Computed values

formula & symmetry & system & functional & result \\
\hline
Ga3AlN4 & R-3m & +1.5% biaxial strain in the (0001) plane & r2SCAN+D3(BJ) & mean electron effective mass 0.26 electron masses \\
cubic GaTe (gallium monotelluride) & No. 216 & - & rev-vdW-DF2 & density of states within about 0.2 eV of the Fermi level 0.893 states/eV per atom; mean Fermi velocity 4.087 10⁵ m/s; energy relative to the P-6m2 structure 306.5 meV/atom \\